gaseous As(NHMe)3, name: tris(methylamino)arsine | ωB97X-D3(BJ) | q_Hirshfeld(As) 0.31 e | Hirshfeld charge on each methylamido ligand -0.10 e